a-SiO2 with 4.1 OH/nm², reaction O-H* + Si(OEt)4 → O-Si(OEt)3* + EtOH (first ligand exchange), A = 1.45 nm² per surface cell by rev-vdW-DF2//r²SCAN+rVV10 (remark: r2SCAN+rVV10 missed its lab check on barriers; one patch of a glass that a learned potential made) => energy barrier measured from the adsorbed state 1.39 eV, saddle-point energy relative to the separated reactants -0.05 eV, backward barrier from the adsorbed products 1.34 eV